At the MS2 level, α-ThSi2-type lanthanum digermanide shows a density of electronic states g(E) within roughly 0.2 eV on either side of the Fermi level of 0.371 states/eV per atom.
According to r2SCAN+SOC, AlTi2ZrB (P4/mmm, no. 123) has a density of electronic states g(E) within roughly 0.2 eV on either side of the Fermi level of 0.574 states/eV per atom.
At the HSE12s level, CuTa2CS2 (P3m1, no. 156) shows a density of electronic states g(E) within roughly 0.2 eV on either side of the Fermi level of 0.164 states/eV per atom.
At the DFT (r2SCAN) level, AlCuNiTi (F-43m, no. 216) (+1% isotropic strain within the (001) plane) shows a density of electronic states g(E) within roughly 0.2 eV on either side of the Fermi level of 0.485 states/eV per atom, a Fermi-surface average of vF of 3.254 10⁵ m/s, a ΔE vs. the undeformed cell of 1.441 meV atom⁻¹ and an avg. in-plane stress (+ = tension) of 1.753 GPa.
According to DFT (r2SCAN), CdPtSn2O6 (Cmmm) (+1.5% uniaxial strain along [001]) has a density of electronic states g(E) within roughly 0.2 eV on either side of the Fermi level of 0.062 states/eV per atom, a ΔE vs. the undeformed cell of 2.072 meV atom⁻¹ and a uniaxial stress σ (positive in tension) of 3.509 GPa.
At the hybrid DFT (HSE06) level, TiHf2C3 (I4/mmm, no. 139) (in the Hf2ZrC3 lattice) shows a density of electronic states g(E) within roughly 0.2 eV on either side of the Fermi level of 0.093 states/eV per atom.
According to DFT (r2SCAN), Hg5STe4 (R3m, no. 160) has a density of electronic states g(E) within roughly 0.2 eV on either side of the Fermi level of 0.053 states/eV per atom.
According to DFT (r2SCAN), BaZn2SiSn (I4mm) (on the lattice of BaZn2AlSn) has a density of electronic states g(E) within roughly 0.2 eV on either side of the Fermi level of 0.211 states/eV per atom, a direction-averaged Drude plasma frequency of 3.403 eV, an in-plane Drude plasma frequency of 3.790 eV, a free-carrier plasma energy in the c direction of 2.453 eV, a product of resistivity and electron mean free path, averaged over directions of 34.43 10⁻¹⁶ Ω m² and a bulk resistivity × MFP, basal plane of 28.84 10⁻¹⁶ Ω m².
According to WC, TiZr2Si2 (P4/mbm) has a density of electronic states g(E) within roughly 0.2 eV on either side of the Fermi level of 1.012 states/eV per atom.
At the DFT (LDA) level, Ag3Sn (P63/mmc) shows a density of electronic states g(E) within roughly 0.2 eV on either side of the Fermi level of 0.275 states/eV per atom.
At the DFT-PBEsol level, RhTa2Si2 (P4/mbm, no. 127) shows a density of electronic states g(E) within roughly 0.2 eV on either side of the Fermi level of 0.593 states/eV per atom, a polycrystalline shear modulus in the Voigt-Reuss-Hill approximation of 104.0 GPa, a polycrystalline Young's modulus (Hill) of 271.7 GPa, a single-crystal elastic constant C11 of 368.2 GPa, a single-crystal elastic constant C12 of 155.2 GPa and a single-crystal elastic constant C13 of 196.5 GPa.
At the BEEF-vdW level, GaRhIrSc (F-43m, no. 216) (in the ScIrCoGa lattice) shows a density of electronic states g(E) within roughly 0.2 eV on either side of the Fermi level of 0.152 states/eV per atom and a Fermi-surface average of vF of 4.781 10⁵ m/s.
At the DFT-PBEsol level, Y3Ru2In (P4/mmm) shows a density of electronic states g(E) within roughly 0.2 eV on either side of the Fermi level of 0.534 states/eV per atom.
At the MS0 level, TaNb3C3 (R3m) shows a density of electronic states g(E) within roughly 0.2 eV on either side of the Fermi level of 0.319 states/eV per atom.
According to optB88-vdW, Ga2PtMg6 (P-62m, no. 189) has a density of electronic states g(E) within roughly 0.2 eV on either side of the Fermi level of 0.335 states/eV per atom.
According to hybrid DFT (HSE06), Pt3GeSi2 (C222, no. 21) (in the Pt3PdSi2 lattice) has a density of electronic states g(E) within roughly 0.2 eV on either side of the Fermi level of 0.294 states/eV per atom.
At the hybrid DFT (HSE06) level, Ca4Cu (Pm-3m) shows a density of electronic states g(E) within roughly 0.2 eV on either side of the Fermi level of 0.823 states/eV per atom.
At the TM level, MgRh3B (Amm2) shows a density of electronic states g(E) within roughly 0.2 eV on either side of the Fermi level of 0.704 states/eV per atom.
At the SCAN+rVV10 level, CuNiSb2 (P-3m1, no. 164) (ε_biax = +2% in the (11-20) plane, all other strains zero) shows a density of electronic states g(E) within roughly 0.2 eV on either side of the Fermi level of 0.363 states/eV per atom, a Fermi-surface average of vF of 7.644 10⁵ m/s, a ΔE vs. the undeformed cell of 8.887 meV atom⁻¹ and an avg. in-plane stress (+ = tension) of 4.217 GPa.
At the rSCAN level, MgSc2Al (Fm-3m) (on the lattice of MgY2Al) shows a density of electronic states g(E) within roughly 0.2 eV on either side of the Fermi level of 0.768 states/eV per atom and a Fermi-surface average of vF of 3.241 10⁵ m/s.
According to DFT (LDA), Al2CuAg (I4/mmm, no. 139) has a density of electronic states g(E) within roughly 0.2 eV on either side of the Fermi level of 0.378 states/eV per atom and a Fermi-surface average of vF of 9.074 10⁵ m/s.
At the hybrid DFT (HSE06) level, Ir2BaSi2 (I4/mmm, no. 139) (in the BaCo2Si2 lattice) shows a density of electronic states g(E) within roughly 0.2 eV on either side of the Fermi level of 0.209 states/eV per atom.
At the v2-sregTM level, La2Ir2Ni (Immm) (+4.5% biaxial strain in the (001) plane) shows a density of electronic states g(E) within roughly 0.2 eV on either side of the Fermi level of 0.534 states/eV per atom.
At the DFT (LDA) level, GaAgW (P4/nmm, no. 129) shows a density of electronic states g(E) within roughly 0.2 eV on either side of the Fermi level of 0.296 states/eV per atom.